Simulation summary

| Compound | Space group | System | Functional | Remark | Result | experiment |
|---|---|---|---|---|---|---|
| AsB4N2P | P3m1 | - | GGA-PBEsol | - | incompressibility 204 GPa | - |
| ZnAl2GeN4 | I-42m | - | r²SCAN | - | enthalpy of formation -0.98 eV atom⁻¹ | - |
| SSe2Y2 | Immm | - | LDA | - | theoretical band gap E_g 0.77 eV | - |
| ordered CdS0.25Te0.75 | Amm2 | - | GGA-PBEsol | without LO-TO splitting | ω_max(Γ) 242 cm⁻¹ | - |
| TaPdGe2 | P4/nmm | - | HSE06 | - | theoretical band gap E_g 0.00 eV | - |
| L12 CrNi3 | - | - | HSEsol | - | magnetic moment 0.61 μB/atom | - |
| Cl6INa | R-3 | - | vdW-DF-C09 | without LO-TO splitting | ω_max(Γ) 291 cm⁻¹ | - |
| PdPtRu2 | P4/mmm | - | HSE06 | - | average volume per atom 14.0 Å³ per atom | - |
| Sc3AuZn3Si2 | P-62m | - | r²SCAN | - | volumetric mass density 6.362 g/cm^3; mean nearest-neighbor separation 2.616 Å; unit-cell edge length a 6.535 Å; c-axis length 4.122 Å; mean bond length between the Au site and its 9 nearest neighbours 2.690 Å | - |
| FPdSe2 | C222_1 | - | GGA-PBEsol | - | lowest zone-centre optic mode frequency (negative when imaginary) 55.34 cm⁻¹ | - |
| Au2RhSc | P4/mmm | - | optB88-vdW | - | lowest zone-centre optic mode frequency (negative when imaginary) 92.11 cm⁻¹ | - |
| BaBr6Cs2Mn | P-3m1 | - | SCAN+rVV10 | - | magnetic moment 0.50 μB/atom | - |
| CaO8SeZr2 | Cmmm | - | HSE06 | - | lowest zone-centre optic mode frequency (negative when imaginary) 96.14 cm⁻¹ | - |
| ordered Si0.5Ge0.5 | P2_1 | under uniaxial strain of -3% in the [100] direction | MGGAC | - | theoretical band gap E_g 1.51 eV | Si0.5Ge0.5 (alloy, amorphous): optical gap = 1.43 eV (film, hydrogenated a-Si,Ge:H, about 50 at.% Ge, magnetron sputtered, Tauc plot) |
| AgCuAl2Te4 | I-4 | +3% biaxial strain in the (100) plane | r2SCAN+rVV10+SOC | - | average volume per atom 29.2 Å³ per atom | - |
| Br2HgI2Ti2 | C2/m | - | GGA-PBEsol | - | average volume per atom 28.9 Å³ per atom | - |
| HgS2Sn | P6_3mc | - | TASK | - | m_h* (harmonic average over directions) 1.046 m₀ | - |
| Ce2Rh | R-3m | - | r²SCAN | - | lowest zone-centre optic mode frequency (negative when imaginary) -26.46 cm⁻¹ | - |
| AgHg2GaSeS3 | Cm | - | r²SCAN | - | enthalpy of formation -0.43 eV atom⁻¹ | - |
| CIr2 | Pnnm | - | HISS | - | theoretical band gap E_g 0.00 eV | - |
| Ba2LaO6Ta | R-3 | (0001)-plane biaxial strain: -2% | r²SCAN | - | static dielectric constant ε_0 56.2 | unstrained Ba(La0.5Ta0.5)O3 (alloy): static permittivity = 37 (ceramic, microwave frequency) |
| Cd2InNaSSe3 | Cm | - | r²SCAN | - | static dielectric constant ε_0 8.7 | - |
| HfNbO6W | P1 | using the WHfTiO6 cell parameters | LDA | - | density of electronic states g(E) within roughly 0.2 eV on either side of the Fermi level 0.540 states/eV per atom | - |
| C2CrNb | P4/mmm | - | mBEEF | - | average volume per atom 10.3 Å³ per atom | - |